Computed values

formula, space group, method, volume per atom [Å^3/atom]
AuRb2Cl, P4/mmm, WC, 31.1